Computed values

- Ti6NbAl5 in #10, at 16 GPa: EV93 density of states N(E) averaged over approximately E_F ± 0.4 eV 0.735 states/eV per atom
- RhNiPt2Al4 in Imm2, -2.4% uniaxial strain along [010], other dimensions held: PBEsol density of states N(E) averaged over approximately E_F ± 0.4 eV 0.413 states/eV per atom
- Ir3CuAl4 in #139, I4/mmm order with 42% unlike pairs: r2SCAN density of states N(E) averaged over approximately E_F ± 0.4 eV 0.249 states/eV per atom
- Rh3Ni3Ru2Al8 in #123, P4/mmm order with 83% unlike pairs: PBEsol density of states N(E) averaged over approximately E_F ± 0.4 eV 0.374 states/eV per atom, energy relative to the P4/mmm ordering with 50% unlike pairs 16.33 meV/atom
- Fe7Pt2Pd5 in P4/mmm, on the lattice of Fe7Pt2Ni5: TASK density of states N(E) averaged over approximately E_F ± 0.4 eV 0.486 states/eV per atom, spin polarization near the Fermi level -54.33 %, largest on-site spin moment 3.133 μ_B
- CrAu2 in #139, +2.4% uniaxial strain along [001]: HSE06 density of states N(E) averaged over approximately E_F ± 0.4 eV 0.269 states/eV per atom, largest on-site spin moment 3.925 μ_B
- Ti3VSiC2 in #63: vdW-DF3-opt2 density of states N(E) averaged over approximately E_F ± 0.4 eV 0.458 states/eV per atom
- ScIn2SiSe2 in C2/c, at 1 GPa: SOGGA11 density of states N(E) averaged over approximately E_F ± 0.4 eV 0.313 states/eV per atom
- Au3AgIn3Sb2 in #22: r2SCAN density of states N(E) averaged over approximately E_F ± 0.4 eV 0.304 states/eV per atom
- MnPt3 in #123: r2SCAN density of states N(E) averaged over approximately E_F ± 0.4 eV 0.834 states/eV per atom, largest on-site spin moment 3.924 μ_B; vs measured: MnPt3 (Pm-3m): ordered moment 3.6 μB (for Mn)
- TiCo6Al6 in #71: PBEsol density of states N(E) averaged over approximately E_F ± 0.4 eV 1.118 states/eV per atom, spin polarization near the Fermi level -29.45 %, largest on-site spin moment 0.544 μ_B
- Ti2CuAl3 in #194, +1.2% shear strain between [11-20] and [0001]: HSE06 density of states N(E) averaged over approximately E_F ± 0.4 eV 0.360 states/eV per atom, spin polarization near the Fermi level -33.98 %, largest on-site spin moment 0.819 μ_B
- CaY2Au2AgIn3 in Cm: PBEsol density of states N(E) averaged over approximately E_F ± 0.4 eV 0.460 states/eV per atom, energy difference ΔE with respect to the Amm2 ordered configuration -3.092 meV/atom
- Sb2Ga2PAs3 in F-43m: r2SCAN density of states N(E) averaged over approximately E_F ± 0.4 eV 0.500 states/eV per atom
- HfZrTi2V2Ru2 in #115: HSEsol density of states N(E) averaged over approximately E_F ± 0.4 eV 0.431 states/eV per atom, largest on-site spin moment 2.477 μ_B
- ordered Zr0.5Hf0.5N in #156: PBEsol density of states N(E) averaged over approximately E_F ± 0.4 eV 0.294 states/eV per atom
- TaNbAu6Zn4 in #123: PBEsol density of states N(E) averaged over approximately E_F ± 0.4 eV 0.407 states/eV per atom
- Ba5Hf4Te13 in I4/mmm: r2SCAN density of states N(E) averaged over approximately E_F ± 0.4 eV 0.144 states/eV per atom
- WTiMo2Te8 in #44, +1.2% uniaxial strain along [010]: optPBE-vdW density of states N(E) averaged over approximately E_F ± 0.4 eV 0.474 states/eV per atom
- Ba2TiO3H in #71: PBEsol density of states N(E) averaged over approximately E_F ± 0.4 eV 0.351 states/eV per atom, Voigt–Reuss–Hill shear modulus 48.41 GPa, Young's modulus E in the Hill approximation 124.8 GPa, ω_max(Γ) of the simulation cell 1545 cm^-1, Poisson's ratio (Voigt–Reuss–Hill average) 0.289, polycrystalline longitudinal sound velocity 5.232 km/s
- TiNbW2Ru4Co8 in #107: PBEsol density of states N(E) averaged over approximately E_F ± 0.4 eV 1.004 states/eV per atom
- Ta2IrNi8 in #12, +1.5% biaxial strain in the (001) plane, other dimensions held: HSE06 density of states N(E) averaged over approximately E_F ± 0.4 eV 0.598 states/eV per atom
- Zr3Co3Zn2Hg in #38, Pm order with 50% unlike pairs: r2SCAN density of states N(E) averaged over approximately E_F ± 0.4 eV 0.699 states/eV per atom, spin polarization near the Fermi level -10.46 %, largest on-site spin moment 1.607 μ_B, energy relative to the Amm2 ordering with 33% unlike pairs -22.93 meV/atom
- RbCoGaF6 in P-31m: PBEsol density of states N(E) averaged over approximately E_F ± 0.4 eV 0.464 states/eV per atom, spin polarization near the Fermi level -88.99 %, largest on-site spin moment 2.741 μ_B, energy difference ΔE with respect to the P312 ordered configuration 94.33 meV/atom